{"compound": "rhombohedral LaAlO3", "space_group": "R-3c", "method": "the RPA on two polymorphs", "RPA correction to the energy relative to the starting structure [meV atom⁻¹]": 0.0, "RPA energy relative to the starting structure [meV atom⁻¹]": 0.0}
{"compound": "insoluble anhydrite (CaSO4)", "method": "the RPA on two polymorphs", "RPA correction to the energy relative to the starting structure [meV atom⁻¹]": 0.0, "RPA energy relative to the starting structure [meV atom⁻¹]": 0.0}